Calculated properties

* C₈H₄F₃N (space group P2₁/c, No. 14): r²SCAN+rVV10 average net Bader charge per C atom 0.36 e, average net Bader charge per H atom 0.11 e, average net Bader charge per N atom -1.27 e, average net Bader charge per F atom -0.68 e
* Ag₂Pt₃O₈ (space group C2/m, No. 12): r²SCAN average net Bader charge per Ag atom 0.91 e, average net Bader charge per Pt atom 1.66 e, average net Bader charge per O atom -0.85 e
* Ac₂NHTe (space group I4̄m2, No. 119): r²SCAN average net Bader charge per Ac atom 1.95 e, average net Bader charge per N atom -1.85 e, average net Bader charge per H atom -0.69 e, average net Bader charge per Te atom -1.37 e
* MnFeGa (space group I4mm, No. 107): r²SCAN average net Bader charge per Mn atom 0.33 e, average net Bader charge per Fe atom -0.07 e, average net Bader charge per Ga atom -0.25 e
* Mg₃Ag₄Zn₄ (space group I4/mmm, No. 139): r²SCAN average net Bader charge per Mg atom 1.56 e, average net Bader charge per Ag atom -0.97 e, average net Bader charge per Zn atom -0.20 e
* Cs3(B12H12)Br (space group R-3m): r²SCAN average net Bader charge per Cs atom 0.87 e, average net Bader charge per B atom 0.50 e, average net Bader charge per H atom -0.65 e, average net Bader charge per Br atom -0.83 e
* YMn₄Ga₄Al₄ (space group I4/mmm, No. 139): r²SCAN average net Bader charge per Y atom 1.58 e, average net Bader charge per Mn atom -0.48 e, average net Bader charge per Ga atom -0.58 e, average net Bader charge per Al atom 0.66 e
* C₇H₁₆N₂O₄ (space group P2₁, No. 4): r²SCAN+rVV10 average net Bader charge per C atom 0.59 e, average net Bader charge per H atom 0.21 e, average net Bader charge per O atom -1.28 e, average net Bader charge per N atom -1.19 e
* C₁₆H₁₆N₄O (space group P1̄, No. 2): r²SCAN+rVV10 average net Bader charge per C atom 0.14 e, average net Bader charge per H atom 0.14 e, average net Bader charge per O atom -0.82 e, average net Bader charge per N atom -0.92 e
* V5NiPt4 (space group P4/mmm): r²SCAN average net Bader charge per V atom 1.06 e, average net Bader charge per Ni atom -0.89 e, average net Bader charge per Pt atom -1.11 e
* Ni₂Pd₉Zn (space group P4/mmm, No. 123): r²SCAN average net Bader charge per Ni atom 0.36 e, average net Bader charge per Pd atom -0.15 e, average net Bader charge per Zn atom 0.58 e
* Y3Ag (space group Immm): r²SCAN average net Bader charge per Ag atom -2.17 e
* Cu₃PdCl₈ (space group C2/m, No. 12): r²SCAN+U+rVV10 average net Bader charge per Cu atom 1.00 e, average net Bader charge per Pd atom 0.71 e, average net Bader charge per Cl atom -0.46 e
* Ti₂WAl (space group Fm3̄m, No. 225): r²SCAN average net Bader charge per Ti atom 1.14 e, average net Bader charge per W atom -1.95 e, average net Bader charge per Al atom -0.33 e
* Co₂HTeO₆ (space group P1, No. 1): r²SCAN+U average net Bader charge per Co atom 1.49 e, average net Bader charge per H atom 0.63 e, average net Bader charge per Te atom 3.38 e, average net Bader charge per O atom -1.16 e
* PtTe₄Cl (space group C2/m, No. 12): r²SCAN+rVV10 average net Bader charge per Pt atom -0.39 e, average net Bader charge per Te atom 0.25 e, average net Bader charge per Cl atom -0.61 e
* Mg₃Co₂Ga₃ (space group Pnma, No. 62): r²SCAN average net Bader charge per Mg atom 1.56 e, average net Bader charge per Co atom -1.10 e, average net Bader charge per Ga atom -0.83 e
* (NH₄)₂Zn(H₂P₂O₇)₂·2H₂O (space group P1̄, No. 2): r²SCAN+rVV10 average net Bader charge per N atom -1.18 e, average net Bader charge per H atom 0.58 e, average net Bader charge per Zn atom 1.47 e, average net Bader charge per P atom 3.87 e, average net Bader charge per O atom -1.50 e
* LaAg₂F₈ (space group I422, No. 97): r²SCAN average net Bader charge per Ag atom 1.41 e, average net Bader charge per La atom 2.41 e, average net Bader charge per F atom -0.65 e
* MnSn2F11 (space group C2): r²SCAN+U average net Bader charge per Mn atom 2.12 e, average net Bader charge per Sn atom 2.88 e, average net Bader charge per F atom -0.72 e
* Pd₂VO₆ (space group P4₂/mnm, No. 136): r²SCAN average net Bader charge per Pd atom 1.58 e, average net Bader charge per V atom 2.26 e, average net Bader charge per O atom -0.90 e
* Cs₄GeBr₆ (space group R3̄c, No. 167): r²SCAN+rVV10 average net Bader charge per Cs atom 0.84 e, average net Bader charge per Ge atom 0.99 e, average net Bader charge per Br atom -0.72 e
* Ba₃Sn₂MoO₉ (space group C2/m, No. 12): r²SCAN+U average net Bader charge per Ba atom 1.58 e, average net Bader charge per Sn atom 2.59 e, average net Bader charge per Mo atom 2.34 e, average net Bader charge per O atom -1.36 e
* NbS2Cl2 (space group C2/m): r²SCAN+rVV10 average net Bader charge per Nb atom 1.87 e, average net Bader charge per S atom -0.32 e, average net Bader charge per Cl atom -0.61 e